Computed values

Within MS-PBEl, orthorhombic MoRh2 [#71] is found to have a DOS near EF (about ±0.2 eV) of 1.052 states/eV per atom and an average electron speed at the Fermi level of 3.883 10⁵ m/s. Within DFT (r2SCAN), Cs3SbTe3 [R3m] is found to have a heat of formation of -0.96 eV/atom. Within DFT (PBEsol), hexagonal MgMoN2 [#194] is found to have a heat of formation of -1.08 eV/atom. cubic FeRuRhGe [#216] was studied in hybrid DFT (HSE06), where its DOS near EF (about ±0.2 eV) equals 0.267 states/eV per atom, its electron spin polarization in an energy window around EF equals 40.45 %, its polycrystalline shear modulus in the Voigt-Reuss-Hill approximation equals 83.77 GPa, its Young's modulus (Voigt–Reuss–Hill average) equals 225.0 GPa, its C11 equals 310.8 GPa and its C12 equals 202.0 GPa. tetragonal Zr2Ge [#129] was studied in DFT (PBEsol), where its average volume per atom equals 19.5 Å^3/atom. trigonal Rh2CuAl9 [#164] was studied in DFT (r2SCAN), where its DOS near EF (about ±0.4 eV) equals 0.412 states/eV per atom. Within DFT (LDA), hexagonal ordered Ti2Ga0.5In0.5 [#187] is found to have a DOS near EF (about ±0.2 eV) of 1.243 states/eV per atom. Within DD-r2SCANH, tetragonal ordered Cs0.25K0.75H [#139] is found to have a theoretical bandgap energy of 5.28 eV. hexagonal GdCuO2 [#194] (at 4.5 GPa) was studied in DFT (PBEsol), where its a equals 3.537 Å, its c lattice constant equals 11.19 Å, its D_calc equals 6.926 g/cm3, its mean nearest-neighbour distance equals 1.906 Å, its minimum first-shell coordination distance d_min of Cu equals 1.780 Å and its distance from copper to the furthest atom in its first coordination sphere equals 1.780 Å. Within EV93, HfCuIn [Immm] is found to have a DOS near EF (about ±0.2 eV) of 0.714 states/eV per atom. Within SevenNet-l3i5 (machine-learned potential), hexagonal TaV2C3 [#187] is found to have an average volume per atom of 9.9 Å^3/atom. MnBeZn2O4 [I-42m] (-2.4% uniaxial strain along [110]) was studied in DFT (PBEsol), where its magnetic moment per atom equals 0.62 μ_B/atom. Within DFT (r2SCAN), tetragonal Ba2MgSe2Cl2 [#139] (on the lattice of Ba2MgS2Cl2) is found to have a mean nearest-neighbour distance of 2.752 Å and a mean distance between the selenium site and the 2 closest atoms of 2.474 Å. Within DFT (PBEsol), AgIn2 [P4/mmm] is found to have an electrical resistivity at 300 K of 10.0 μΩ-cm. Within DFT (r2SCAN), tetragonal NaHg2GaS4 [#121] is found to have a D_calc of 5.275 g/cm3, a mean nearest-neighbour distance of 2.406 Å, an a of 6.117 Å, a c lattice constant of 10.47 Å and a mean distance between the sodium site and the 4 closest atoms of 2.719 Å. Within TASK, tetragonal Ba2PdH4 [#139] is found to have a harmonic average of the effective mass of holes over crystal directions of 1.489 m₀.